First-principles data

At the GGA-PBEsol level, TiC on GaN with a 14-plane AlN interlayer (strain +0%) (remark: planes in order from the GaN) shows a sheet carrier concentration of 19.9 10¹²/cm², a mean energy barrier height of 1.96 eV, a buckling height of the least buckled nitride plane of 0.56 angstrom, a depth of the electron gas of 11.8 angstrom and an energy spacing of the quantised sub-bands of 0.322 eV.